First-principles data

Compound  Symmetry  Functional  Calculated band gap E_g [eV]
ordered Ga0.75Al0.25Te0.25Se0.75  No. 156  HSE06+D3  1.46